Simulation summary

According to DFT-PBEsol, Cr_Al in L12 ScAl₃ (remark: not checked against measurements) has a highest slope of formation energy vs. tensile strain among defect orientations, uniaxial stress along [100] of 3 meV/%.